ZnBeTe2 (zinc beryllium telluride) (space group R3m, No. 160)
functional: r²SCAN+rVV10
ΔHf: -0.47 eV/atom

Ag-Ga compound Ag3Ga (space group Pmmn, No. 59)
functional: DFT-r2SCAN
ΔHf: 0.01 eV/atom